{"formula": "α-alumina", "case": "complex of F incorporated on the O sublattice and N incorporated on the O sublattice, charge +1, spin 1/2, about C1 symmetry, nucleus: Al with 5 O at 1.82 to 2.03 Å and 1 N at 2.10 Å, 2.1 Å from the atom with the most spin", "xc": "DD-PBE0 on HSE06 geometries", "²⁷Al quadrupolar coupling constant [MHz]": 3.64, "net unpaired spin inside the atomic Voronoi polyhedron [electrons]": 0.018}
{"formula": "wurtzite aluminum nitride", "sg": "P63mc, no. 186", "case": "complex of Sc incorporated on the Al sublattice and an Al monovacancy, charge -1, spin 1, about Cs symmetry, nucleus: Al with 4 N at 1.87 to 1.89 Å, 1.87 Å from the atom with the most spin, mean of 2 alike", "xc": "DD-PBE0 on HSE06 geometries", "²⁷Al quadrupolar coupling constant [MHz]": 3.09, "net unpaired spin inside the atomic Voronoi polyhedron [electrons]": -0.001}